{"formula": "Ni3W", "sg": "P4/mmm", "xc": "BEEF-vdW", "theoretical electronic band gap [eV]": 0.00}
{"formula": "SnK2Br6", "sg": "I4/m", "xc": "HSE", "volumetric mass density [g/cm^3]": 3.600, "⟨dNN⟩ [Å]": 2.807, "a-axis lattice constant [Å]": 7.497, "c lattice constant [Å]": 11.10, "average of the 6 shortest interatomic distances from the Sn site [Å]": 2.615, "experiment": "SnK2Br6 (phase not stated): density 3.783 g/cm³"}